CaPdH$_{4}$ (Immm)
functional: r2SCAN
highest zone-centre vibration of the computed cell: 1987 cm⁻¹